## ordered Mo$_{2}$Sn$_{0.5}$Ge$_{0.5}$C (space group P-6m2)
r2SCAN results
density: 8.87 g/cm³